First-principles data

When ordered GeMgSe1.5Te0.5 [Cm, No. 8] is calculated with B3LYP, the median energy of the optical transitions is 3.984 eV.